CuSnS2 (space group P4mm) / optB86b-vdW (remark: doubtful: it includes the strain energy of another functional's geometry) / ΔEf: -0.30 eV atom⁻¹
CdFeCoF6 (space group #15) / PBE+U / ΔEf: -2.47 eV atom⁻¹
ThIrPb (space group P-62m) / DFT-PBEsol / ΔEf: -0.62 eV atom⁻¹
Dy2Fe3Pd9P7 (space group #6) / DFT-PBE / ΔEf: -0.62 eV atom⁻¹
TlSbSeTe (space group #25) / DFT (LDA) (remark: doubtful: it includes the strain energy of another functional's geometry) / ΔEf: -0.10 eV atom⁻¹
GeY3SbS7 (space group #156) / vdW-DF-cx (remark: doubtful: it includes the strain energy of another functional's geometry) / ΔEf: -1.56 eV atom⁻¹
YAl3O6 (space group #12) / DFT-PBEsol (remark: doubtful: it includes the strain energy of another functional's geometry) / ΔEf: -3.14 eV atom⁻¹
TaNbCN (space group #156) / MS2 (remark: doubtful: it includes the strain energy of another functional's geometry) / ΔEf: -0.86 eV atom⁻¹
CSiO4 (space group #65) / DFT-r2SCAN (remark: doubtful: it includes the strain energy of another functional's geometry) / ΔEf: -0.92 eV atom⁻¹
Ag2Se (silver selenide) (space group #225) / DFT-r2SCAN / ΔEf: -0.09 eV atom⁻¹; vs expt.: Ag2Se (P212121): formation enthalpy -38 kJ/mol, or -0.131 eV/atom (298 K)
VSi3C4 (space group #156) / PET-OMAD-S (machine-learned potential) / ΔEf: -0.13 eV atom⁻¹
GeSb2Se4 (space group #119) / DFT (LDA) / ΔEf: -0.17 eV atom⁻¹
NiMo (space group P-6m2) / DFT-PBEsol / ΔEf: 0.14 eV atom⁻¹
BaAg2Se2 (space group #164) / DFT-PBEsol / ΔEf: -0.85 eV atom⁻¹
ordered In0.5Al0.5N (space group #8) / PET-OMAD-S (machine-learned potential) / ΔEf: -0.69 eV atom⁻¹
Zn6Se5Te (space group #146) / PW91 (remark: doubtful: it includes the strain energy of another functional's geometry) / ΔEf: -0.65 eV atom⁻¹